{"formula": "TiAl/AlSb(001) interface", "xc": "r²SCAN", "γ_int [J/m^2]": 0.981}